When CaZnGa3 (space group I4mm) is calculated with r2SCAN+SOC, the DOS within ~0.2 eV of EF is 0.197 states/eV per atom.
When a Re-for-Si substitution (Re_Si) in HfSiO4 (space group I41/amd) (with 25% rhenium) is calculated with WC, the calculated width of the largest electronic gap close to EF is 1.667 eV and the calculated energy of the lowest unoccupied state relative to the highest occupied state is 0.254 eV. As measured, undoped HfSiO4 (amorphous) has a band gap of 6.0 eV.
We ran PET-OMAD-S (machine-learned potential) on the (100) surface of Pt3Cu4 (space group C2/m) (15.6 Å film) and found that its surface energy σ is 1.83 J m⁻².
We ran r2SCAN on a (010) slab of K2PdS2 (space group Cmc21) (11.5 Å thin film) and found that its ionization potential (IP) is 3.17 eV.
We ran LDA on Rb2PbO3 (space group Pnma) (remark: doubtful: it includes the strain energy of another functional's geometry) and found that its formation energy is -1.50 eV atom⁻¹.
We ran HSE06 on a (001) slab of TlNiO3 (space group Pnma) (7.8 Å thin film) and found that its ionization potential (IP) is 6.89 eV.
We ran PBEsol on ZrTiNbSb (space group I4/mmm) and found that its longitudinal acoustic velocity (polycrystalline average) is 5.325 km s⁻¹, its aggregate shear-wave velocity VS is 2.894 km s⁻¹ and its Debye temperature (elastic) is 360.0 K.
When the neutral Ga vacancy (V_Ga) (site 1 of 6) in InGa6P5As2 (space group R3m) (42-atom simulation cell) is calculated with LDA (remark: doubtful), the total spin moment per cell is 0.203 Bohr magnetons and the maximum atom-resolved spin moment is 0.024 Bohr magnetons.
We ran r2SCAN on an As-for-Se substitution (As_Se) (next to 3 Ba, 2 Ca and 1 Sr) in Ba2SrCaSe4 (space group P2/m) (1 in every 24 substituted) and found that its total spin moment per cell is 1 Bohr magnetons and its maximum atom-resolved spin moment is 0.595 Bohr magnetons.
We ran PET-OMat-S (machine-learned potential) on a Mn-for-Fe substitution (Mn_Fe) in V3Fe (space group Pm-3n) (1 in every 8 substituted) and found that its substitution energy is 0.12 eV.
When a (10-10) slab of V6Au (space group R-3) (12.9 Å thin film) is calculated with PBEsol, the DOS within ~0.2 eV of EF is 1.091 states/eV per atom.
We ran r2SCAN+D3(BJ)-ATM on the (11-20) surface of MgVN2 (space group R-3m) (8.7 Å film) (remark: doubtful: it includes the strain energy of another functional's geometry) and found that its surface energy σ is 2.37 J m⁻².
We ran SCAN+rVV10 on the (100) surface of Hf8Sn (space group I4/mmm) (9.5 Å film) and found that its work function Φ is 3.66 eV.
When a nanosheet of GeSbTe3 (space group P21/m) (2 layers thick) is calculated with rVV10, the cleavage energy is 0.52 J m⁻².
When the (11-20) surface of LaTlSeTe (space group R3m) (4.5 Å film) is calculated with PBEsol, the surface energy σ is 0.44 J m⁻².
When BaPb3 (space group R-3m) is calculated with r2SCAN, the formation energy is -0.51 eV atom⁻¹. Measurements on it find a formation enthalpy of -42 kcal/mol (298 K).
When a (010) slab of PbCd3Se2Te2 (space group Amm2) (10.1 Å thin film) is calculated with PBEsol, the calculated lowest direct bandgap is 1.628 eV.
We ran r2SCAN on a (11-20) slab of KInSbH (space group R3m) (11.3 Å thin film) and found that its calculated energy gap is 1.51 eV.
We ran LDA on Li2Ba2ZrS5 (space group C2/m) and found that its calculated width of the largest electronic gap close to EF is 0.890 eV and its calculated energy of the lowest unoccupied state relative to the highest occupied state is 0.890 eV.
We ran PET-MAD-S 1.6 (machine-learned potential) on a neutral H interstitial defect (H_i) in CaIn2SnO6 (space group R3) (supercell size: 30 atoms, reference: pure elements) and found that its energy of formation is 0.79 eV.
We ran r2SCAN on the (010) surface of MgCd4Se2Te3 (space group Cm) (4.5 Å film) and found that its ionization potential (IP) is 5.90 eV.
When an As-for-Sn substitution (As_Sn) in GeSi2C2Sn (space group P63mc) (1 in every 8 substituted) is calculated with LDA (remark: doubtful: it includes the strain energy of another functional's geometry), the substitution energy is 1.42 eV.
We ran PBEsol on an Al-for-Sc substitution (Al_Sc) (site 2 of 3) in Sc5SeS5 (space group P-1) (1 in every 15 substituted) and found that its DOS within ~0.4 eV of EF is 0.376 states/eV per atom.
We ran Stillinger-Weber (force field) on CdHg6SeTeS5 (space group Cm) and found that its aggregate shear-wave velocity VS is 1.746 km s⁻¹ and its Debye temperature (elastic) is 195.5 K.